Formula & Theory & Valence band offset of BaTiO$_3$ with respect to BaSnO$_3$ [eV] & Conduction band offset of BaTiO$_3$ with respect to BaSnO$_3$ [eV] \\
\hline
orthorhombic perovskite BaTiO$_3$(100)/cubic BaSnO$_3$(110) interface, lattice match 3 & r2SCAN+rVV10 with HSE06 band edges & 0.348 & 1.28 \\